Computed values

Cs2HfTe3 (C2/m) by DFT-PBE => volume 51.5 Å³/atom
S2Ta (R-3m) by r2SCAN+D3 => net magnetic moment 0.23 μB/atom